- hexagonal CaGa₄Pt₆ (space group P6̄m2, no. 187): r²SCAN mass density 13.70 g/cc, ΔE vs. competing phases -14 meV atom⁻¹, E_coh per atom 5.13 eV/atom, DOS(E_F) 0.32 per eV per atom
- cubic CdCoDy₄ (space group F4̄3m, no. 216): r²SCAN mass density 9.21 g/cc, ΔE vs. competing phases -29 meV atom⁻¹, DOS(E_F) 0.71 per eV per atom
- AlSiO3 (space group P-31m): r²SCAN mass density 3.19 g/cc, ΔE vs. competing phases 82 meV atom⁻¹, E_coh per atom 6.29 eV/atom
- cubic MgRh₂Sn (space group Fm3̄m, no. 225): r²SCAN mass density 9.34 g/cc, ΔE vs. competing phases -48 meV atom⁻¹, E_coh per atom 4.63 eV/atom, DOS(E_F) 0.40 per eV per atom
- trigonal GaO₃Si (space group P3̄1m, no. 162): r²SCAN mass density 4.24 g/cc, ΔE vs. competing phases 59 meV atom⁻¹, E_coh per atom 5.67 eV/atom
- tetragonal BLiSe₂ (space group I4̄2d, no. 122): r²SCAN mass density 4.10 g/cc, ΔE vs. competing phases 9 meV atom⁻¹, E_coh per atom 3.87 eV/atom
- Tm5RuIn4 (space group P4/mmm): r²SCAN mass density 9.78 g/cc, ΔE vs. competing phases -1 meV atom⁻¹, DOS(E_F) 0.43 per eV per atom
- cubic cesium lead bromide (space group Pm3̄m, no. 221): r²SCAN mass density 4.60 g/cc, ΔE vs. competing phases 20 meV atom⁻¹, E_coh per atom 2.98 eV/atom; vs experimental value: CsPbBr3 (orthorhombic, Pnma): density = 4.87 g/cm³ (300 K)